Computed values

compound, space group, case, experiment, theory, remark, result
rhombohedral manganese(II) carbodiimide (MnCN2), "R-3m, No. 166", -, -, r2SCAN meta-GGA, -, shear modulus G 32 GPa; elastic modulus (E) 88 GPa
tetragonal BeGeAs2, "I-42d, No. 122", "bands: hse06, direction: fastest, kelvin: 600, field: 100, length: 50, height: 1.0, alpha: 1.01, screening: 0.0096", -, "ensemble Monte Carlo (on r2SCAN's valleys corrected by HSE06, with an input set by hand)", with an input chosen by hand, "peak electron drift velocity at 600 K 0.546 10⁷ cm/s; field required for 90% of maximum electron velocity at 600 K 43 kV/cm; percentage fall in electron velocity from its maximum on doubling the field at 600 K 10 %; electron vd at 100 kV/cm, 600 K 0.53 10⁷ cm/s; average carrier energy for electrons at 600 K under a 100 kV/cm applied field 0.291 eV; transient electron drift velocity averaged over the initial 50 nm at 100 kV/cm and 600 K 0.73 10⁷ cm/s"
cubic Sc5Gd3O12, "Ia-3d, No. 230", -, -, HSE06 hybrid DFT, -, theoretical bandgap energy 5.54 eV
cubic scandium digermanate (Sc2Ge2O7), "Fd-3m, No. 227", -, -, r2SCAN meta-GGA, -, cell volume per atom 10.1 Å³ per atom
hexagonal Pd5La (10-12) surface, "P6/mmm, No. 191", -, -, DFT (PBEsol), -, E_surf 1.70 J/m^2
orthorhombic bismuthyl iodate (BiO(IO3)), "Pca21, No. 29", -, -, r2SCAN meta-GGA, -, r2SCAN electronic dielectric constant 5.28
tetragonal Al2Pd5Gd, "I4/mmm, No. 139", -, -, r2SCAN meta-GGA, -, density ρ 9.74 g/cm^3; formation energy with respect to competing phases -46 meV atom⁻¹; atomisation energy per atom 4.90 eV atom⁻¹; Fermi-level density of states 0.25 per eV per atom
cubic In3Pt12Mn, "Im-3m, No. 229", -, -, "Meep, on r2SCAN", -, 248 nm extinction ratio as a wire-grid polarizer 22.5 dB; WGP transmission T (λ = 248 nm) 44 %
orthorhombic Sb4S3, "Pnma, No. 62", -, -, r2SCAN+D3, with a line 93% as strong at 333 cm⁻¹, frequency of the most intense infrared-active mode 281 cm⁻¹
orthorhombic ZnCd2S3, "Imm2, No. 44", -, -, phonons at Γ and the response to a field (r2SCAN+rVV10), -, total (electronic + ionic) dielectric constant passed to AMSET 8.9; effective energy of the polar optical phonons 38 meV
hexagonal GaZn3YBaO7, "P63mc, No. 186", -, -, r2SCAN meta-GGA, -, E_f -2.41 eV atom⁻¹
tetragonal SnNi2Er2, "P4/mbm, No. 127", -, -, r2SCAN meta-GGA, -, degree of current spin polarization (negative when minority-spin dominated) 0.00 %; min. plasma freq. over all directions 3.39 eV; ωp (maximum over directions) 5.45 eV; resistivity–MFP product 14.7 10⁻¹⁶ Ω m²; ρ0λ along the optimal transport axis 9.8 10⁻¹⁶ Ω m²; ρλ figure of merit along the least favorable axis 19.7 10⁻¹⁶ Ω m²
Ga2GeO5, P21/c, -, -, HSE06 hybrid DFT, -, theoretical Eg^dir 4.52 eV; theoretical Eg^SOC 4.52 eV
ErVO4, I41/amd, -, -, HSE06 hybrid DFT, 4f levels left out, theoretical bandgap energy 4.58 eV
Pb2SnO4, P42/mbc, -, -, "Meep, on r2SCAN+rVV10 with the gap of HSE06", -, flat-lens zone efficiency η under 532 nm illumination 46.3 %
monoclinic BiSb3Se6, "P21/m, No. 11", -, -, phonons at Γ and the response to a field (r2SCAN+rVV10), -, total (electronic + ionic) dielectric constant passed to AMSET 78.9; effective energy of the polar optical phonons 15 meV
orthorhombic ScCuBaTe3, "Cmcm, No. 63", "wavelength: 405, thickness: 500, diameter: 20, bias: 1.2, gap: HSE06, bands: semilocal", -, "a photodiode's simulation (drift-diffusion, with HSE06's gap and AMSET on r2SCAN's bands)", -, photodiode cut-off frequency 14.01 GHz; QE at 405 nm 100 %; bandwidth-efficiency product 14.01 GHz; photocurrent density at saturation 1748.3 A/cm²
CaBeSn2P4, I-4, -, -, B3LYP, -, high-frequency dielectric constant ε∞ 8.94; frequency of the lowest-lying optic mode at the zone centre 91 cm⁻¹; highest phonon frequency at Γ with the non-analytical term correction 463 cm⁻¹
Mg3MnTe4, P-3m1, -, -, r2SCANh, -, E_f -0.95 eV atom⁻¹
cubic nickelous oxide (NiO), "Fm-3m, No. 225", "double counting: following, kelvin: 600", "NiO (rock salt, Fm-3m): band gap = 3.7 eV", "r2SCAN+DMFT at 600 K, paramagnetic", -, gap in the paramagnetic DMFT spectral function 5.0 eV; largest long-lived local moment along one axis in paramagnetic DMFT 1.88 μB; largest instantaneous local magnetic moment along one axis from DMFT 1.91 μB
β-NaFeO2-type magnesium silicon nitride, -, -, thermal conductivity = 21.9 W/(m K) (ceramic), Boltzmann equation in r2SCAN+rVV10, -, "ratio of coherence conductivity κc to total lattice thermal conductivity κL at 300 K (BTE with the r2SCAN functional) 0.52 %; ratio of maximum to minimum directional lattice thermal conductivity at 300 K from the Boltzmann transport equation with the r2SCAN functional 1.15; lowest directional κL at 300 K (r2SCAN, phonon BTE) 54.43 W m-1 K-1; r2SCAN BTE mode-averaged phonon linewidth normalized by frequency at 300 K 0.40 %; lattice thermal conductivity (κxx + κyy + κzz)/3 at 300 K (r2SCAN, BTE) 59.59 W m-1 K-1"
rhombohedral Sn2Ni2VY, "R3m, No. 160", -, -, r2SCAN meta-GGA, -, compression modulus 107 GPa
hexagonal InMgSc, "P63/mmc, No. 194", -, -, "r2SCAN+rVV10, from the optical spectrum", -, free-carrier plasma energy 3.01 eV
monoclinic NbCoLaCaO6, "Pc, No. 7", -, -, HSE06 hybrid DFT, -, theoretical Eg^dir 3.90 eV
tetragonal plumbic oxide (PbO2), "P42/mnm, No. 136", temperature: 300, -, "Boltzmann equation in PET-MAD, on a structure that the potential relaxed and DFT didn't", -, "average κL at 300 K (MLIP, BTE) 13.22 W m-1 K-1; highest principal lattice thermal conductivity at 300 K from the Peierls–Boltzmann equation with a machine-learned force field 15.64 W m-1 K-1; phonon thermal conductivity κph in the direction where it is lowest, from the Boltzmann equation with an ML potential at 300 K 12.00 W m-1 K-1; lattice thermal conductivity anisotropy ratio κ_max/κ_min at 300 K (BTE, machine-learned potential) 1.30; direction-averaged LTC in the isotopically pure limit at 300 K (MLP-based phonon BTE) 13.24 W m-1 K-1; mean frequency-normalised phonon linewidth at 300 K from MLIP-based Boltzmann transport 1.86 %"
orthorhombic Al5Ni2La, "Immm, No. 71", -, -, r2SCAN meta-GGA, -, compression modulus 102 GPa
hexagonal Zn2Ta, "P63/mmc, No. 194", -, -, r2SCAN meta-GGA, -, magnetic moment 0.00 μB/atom
orthorhombic Ni5CaSi2, "Immm, No. 71", -, -, r2SCAN meta-GGA, -, lowest principal value of ρe-ph at 300 K from r2SCAN with any correction for spin-orbit interaction 10.57 uOhm cm
Co5Ru3, Cmmm, -, -, r2SCAN meta-GGA, -, shear modulus G 89 GPa; elastic modulus (E) 232 GPa
Sr2Y2O5, Pbam, -, -, r2SCAN meta-GGA, -, E_f -3.37 eV atom⁻¹
Sc2CoCuSn2, P3m1, -, -, DFT (PBEsol), -, density ρ 6.97 g/cm^3; formation energy with respect to competing phases 36 meV atom⁻¹; Fermi-level density of states 0.57 per eV per atom
orthorhombic NiHfGe, "Pnma, No. 62", -, -, r2SCAN meta-GGA, -, density ρ 11.33 g/cm^3; formation energy with respect to competing phases 37 meV atom⁻¹; atomisation energy per atom 5.73 eV atom⁻¹; Fermi-level density of states 0.12 per eV per atom